{"compound": "Ca3Al3N5 (calcium aluminum nitride)", "space_group": "P-1", "method": "r2SCAN meta-GGA", "mass per unit volume [g/cm^3]": 3.10, "ΔE vs. competing phases [meV atom⁻¹]": -6, "crystal binding energy relative to isolated atoms [eV/atom]": 5.12}
{"compound": "YCoAl2 intermetallic", "space_group": "Cmcm", "method": "GGA-PBEsol", "mass per unit volume [g/cm^3]": 4.87, "ΔE vs. competing phases [meV atom⁻¹]": -4, "Fermi-level density of states [per eV per atom]": 0.81}
{"compound": "ZnBeS2 (zinc beryllium sulfide)", "space_group": "R3m", "method": "r2SCAN meta-GGA", "mass per unit volume [g/cm^3]": 3.39, "ΔE vs. competing phases [meV atom⁻¹]": 51, "crystal binding energy relative to isolated atoms [eV/atom]": 3.85}
{"compound": "Na13Cd3", "space_group": "Amm2", "method": "r²SCAN+rVV10", "mass per unit volume [g/cm^3]": 2.10, "ΔE vs. competing phases [meV atom⁻¹]": 37, "crystal binding energy relative to isolated atoms [eV/atom]": 1.17, "Fermi-level density of states [per eV per atom]": 0.42}
{"compound": "Mn2TiO4", "space_group": "Imma", "method": "r²SCAN+U", "mass per unit volume [g/cm^3]": 4.51, "ΔE vs. competing phases [meV atom⁻¹]": 25, "observed": "Mn2TiO4 (β, cubic spinel, Fd-3m): density = 4.49 g/cm³ (X-ray density)"}
{"compound": "LiCaMgSiN3", "space_group": "C2/m", "method": "r2SCAN meta-GGA", "mass per unit volume [g/cm^3]": 2.90, "ΔE vs. competing phases [meV atom⁻¹]": 3, "crystal binding energy relative to isolated atoms [eV/atom]": 4.69}
{"compound": "La2O2Te", "space_group": "I4/mmm", "method": "r2SCAN meta-GGA", "mass per unit volume [g/cm^3]": 6.47, "ΔE vs. competing phases [meV atom⁻¹]": -219, "crystal binding energy relative to isolated atoms [eV/atom]": 6.46}
{"compound": "Na2AlRhO4 (sodium aluminum rhodium oxide)", "space_group": "C2/m", "method": "r2SCAN meta-GGA", "mass per unit volume [g/cm^3]": 4.94, "ΔE vs. competing phases [meV atom⁻¹]": 16, "crystal binding energy relative to isolated atoms [eV/atom]": 4.88}
{"compound": "Co2VSi (cobalt vanadium silicide)", "space_group": "Fm-3m", "method": "r2SCAN meta-GGA", "mass per unit volume [g/cm^3]": 7.33, "ΔE vs. competing phases [meV atom⁻¹]": -59, "crystal binding energy relative to isolated atoms [eV/atom]": 5.16, "Fermi-level density of states [per eV per atom]": 0.67}
{"compound": "Cu4Mo5O17 (copper molybdenum oxide)", "space_group": "P-1", "method": "r²SCAN+U", "mass per unit volume [g/cm^3]": 5.26, "ΔE vs. competing phases [meV atom⁻¹]": 16}
{"compound": "BaNb8O14 (barium niobium oxide)", "space_group": "Pbam", "method": "r2SCAN meta-GGA", "mass per unit volume [g/cm^3]": 6.39, "ΔE vs. competing phases [meV atom⁻¹]": -26, "crystal binding energy relative to isolated atoms [eV/atom]": 6.83}
{"compound": "YCo2Ge2 (yttrium cobalt germanide)", "space_group": "I4/mmm", "method": "GGA-PBEsol", "mass per unit volume [g/cm^3]": 7.67, "ΔE vs. competing phases [meV atom⁻¹]": -65, "Fermi-level density of states [per eV per atom]": 0.59}